Computed values

reaction CH3CH(CH3)CH3* → CH3CH(CH2)CH3* + H* on Al-terminated γ-TiAl(110) precovered with 4.4 Al(CH3) per nm², cell cross-section 1.37 nm^2 by r2SCAN+rVV10//rev-vdW-DF2 (remark: the same calculation in rev-vdW-DF2 missed its lab check on clean surfaces' barriers; the slab's lower magnetic state isn't used) → activation barrier from the adsorbed reactant 1.85 eV, reverse activation barrier from the separately adsorbed products 0.90 eV, energy of the transition state relative to the gas-phase reactant 1.54 eV, energy of the transition state less that on the clean surface, both relative to the gas 0.27 eV
3R-molybdenum disulphide, cerium replacing molybdenum (Ce_Mo), atoms exchanged with reservoirs of the pure elements by rev-vdW-DF2 with HSE06 band edges (remark: not checked against measurements) → formation energy with Fermi level in mid gap 0.42 eV, most stable charge with Fermi level in mid gap -2 e